Calculated properties

* rock-salt magnesium monoxide, Ga replacing Mg (Ga(Mg)), in the growth that favours it most, with chemical potentials relative to the elements of 0 eV for Ga and -2.34 eV for Mg: r2SCAN with HSE06 band edges (remark: not checked against measurements) ΔE_f(q = +1) with the Fermi energy at the VBM -3.16 eV, ΔE_f(q = -1) with the Fermi energy at the VBM 8.22 eV, defect formation energy with E_F halfway between the VBM and CBM 0.11 eV
* elemental silicon (space group Fd3̄m), In_Si at the (111) CTB, charge 0, with its carrier, as in a heavily doped crystal: HSE06 on r2SCAN geometries (VASP) (remark: not checked against measurements; the cell has little or no gap) E_seg at the site nearest the fault plane, negative for binding -0.108 eV